crystal, space group, system, method, remark, result
GeSi2, "I-4m2, no. 119", +2.4% uniaxial strain parallel to [001], PBE0, -, calculated Eg^dir 2.002 eV
sodium lanthanum titanate (NaLaTi2O6), "R3, no. 146", -, DFT-HSE06, -, Debye temperature ΘD from the average sound velocity 505.7 K
SrCuO2, P4/mmm, on the lattice of CaCuO2, DFT-r2SCAN, -, lowest zone-center optical phonon frequency (negative if imaginary) 169.1 cm-1
HgIn2Te3Se, Cm, -, DFT-PBEsol, -, enthalpy of formation -0.29 eV atom⁻¹
ordered In0.5Ga0.5Te, "I4/mcm, no. 140", "-1.5% strain along the [100] axis, no transverse cell relaxation", DFT-PBEsol, -, average nearest-neighbour interatomic distance 2.825 Å; minimum first-shell coordination distance d_min of Ga 2.654 Å; distance from Ga to its farthest first-shell neighbor 2.654 Å
HfZrZnAg, P4mm, on the lattice of HfZrAuAg, DFT-r2SCAN, -, calculated electronic band gap 0.00 eV
strontium silver silicide SrAg2Si2, "I4/mmm, no. 139", -, PET-MAD-S 1.6 (machine-learned potential), -, enthalpy of formation -0.31 eV atom⁻¹
intermetallic IrCuAl4, "P4/mcc, no. 124", -, vdW-DF-cx, -, average DOS within approximately ±0.4 eV of the Fermi level 0.417 states/eV per atom
intermetallic WCu2In, "P4/mmm, no. 123", -, OFR2, -, enthalpy of formation 0.29 eV atom⁻¹
lithium magnesium antimonide LiMgSb, "P6_3mc, no. 186", -, DFT-r2SCAN, -, V/N 24.3 Å3/atom
Ga3AlBAs5, Imm2, -, DFT-PBEsol, without LO-TO splitting, highest phonon wavenumber at q = 0 (without LO–TO splitting) 565 cm-1
La2AsSe, "P4/mmm, no. 123", -, MS1, -, calculated electronic band gap 0.00 eV
zinc hafnium oxide Zn2HfO4, "C2/m, no. 12", +1% (010) biaxial strain, MACE-MPA-0+D3(BJ) (machine-learned potential), -, energy difference ΔE with respect to the unstrained lattice 1.761 meV/atom; average of the two in-plane principal stresses (tension taken as positive) 2.216 GPa
Ca2SnGeSe4, "P2/m, no. 10", -2.25% (001) biaxial strain, DFT-HSE06, without LO-TO splitting, highest phonon wavenumber at q = 0 (without LO–TO splitting) 228 cm-1
potassium calcium arsenide KCaAs, "P4/nmm, no. 129", -, PBEsol+D3(BJ), -, calculated electronic band gap 1.64 eV
HfTa2Zr3N6, P-6m2, -, r2SCAN+SOC, -, V/N 11.4 Å3/atom
ordered In0.25Ga0.75As, "P3m1, no. 156", -, vdW-DF3-opt1, -, V/N 24.3 Å3/atom
Ca4Au2AsP, "P2/m, no. 10", -, DFT-HSE06, -, calculated Eg^dir 0.428 eV
gamma-molybdenum monocarbide, -, -1% (0001) biaxial strain, TM, -, average DOS within approximately ±0.2 eV of the Fermi level 0.203 states/eV per atom; mean Fermi speed 5.645 10⁵ m/s; energy difference ΔE with respect to the unstrained lattice 5.222 meV/atom; average of the two in-plane principal stresses (tension taken as positive) -8.273 GPa
BiGaO3, Pcca, -, DFT-r2SCAN, -, enthalpy of formation -1.69 eV atom⁻¹
cubic rhenium(VI) oxide, -, -, DFT (LDA), -, average DOS within approximately ±0.4 eV of the Fermi level 0.205 states/eV per atom
Ga2Al5P4Sb3, "R3m, no. 160", "+4.5% (11-20) biaxial strain, out-of-plane dimension fixed", SevenNet-l3i5 (machine-learned potential), without LO-TO splitting, highest phonon wavenumber at q = 0 (without LO–TO splitting) 360 cm-1
Ca2AlNbO6, Fm-3m, -, TM, -, enthalpy of formation -3.09 eV atom⁻¹
rubidium sodium gold phosphide RbNaAu4P2, "I-4, no. 82", -, evGW0@r2SCAN, -, calculated Eg^dir 0.686 eV